[r2SCAN] UCo5 [No. 166]: largest atom-resolved magnetic moment = 2.15 μ_B, volume magnetization μ0M = 0.73 T, abs(P(EF)) = 60 %
[r2SCAN] Ni3Pt [No. 194]: B0 = 204 GPa